First-principles data

- Co₃Ta [P6₃/mmc]: HSE06 DOS within ~0.2 eV of E_F 0.520 states/eV per atom